Computed values

Crystal	System	Method	Remark	Result
amorphous Al2O3 on amorphous InGaZn4O7	interstitial H (charge +1; 1.1 Å into the amorphous Al2O3 from the interface; nearest its centre are H at 0.0 Å, O at 1.0 Å and O at 1.9 Å) in a stack	PBEsol on HSE06 geometries	atoms' shifts narrowly missed their lab check; one small model of the interface	initial-state ΔBE(Al 2p) due to the defect (single atom, higher ΔBE of 2 site types 2.6 Å from defect center) 0.79 eV; defect-induced O 1s core-level binding-energy shift without final-state effects, for an individual atom 2.6 Å from the defect centre 0.42 eV; initial-state O 1s core-electron binding energy shift (ΔCEBE) induced by the defect on one atom lying 2.7 Å from its centre, the lower in value of 2 classes at that radius 0.26 eV; initial-state ΔBE(O 1s) due to the defect (single atom, higher ΔBE of 2 site types 2.7 Å from defect center) 0.47 eV; defect-induced Zn 2p core-level binding-energy shift without final-state effects, for an individual atom 2.8 Å from the defect centre 0.37 eV; defect-induced Al 2p core-level binding-energy shift without final-state effects, for an individual atom 2.9 Å from the defect centre 0.50 eV
wurtzite AlN with Sr on 8.33% of the cation sites and Ge on 8.33% of the cation sites	stress-free, one quasi-random Al40Sr4Ge4N48 cell	r2SCAN+rVV10	-	effective coordination number of Al 3.9; mean interatomic distance from Al to its bonded neighbors 1.900 Å; effective coordination number of Sr 4.1; mean interatomic distance from Sr to its bonded neighbors 2.350 Å; effective coordination number of Ge 3.9; mean interatomic distance from Ge to its bonded neighbors 1.891 Å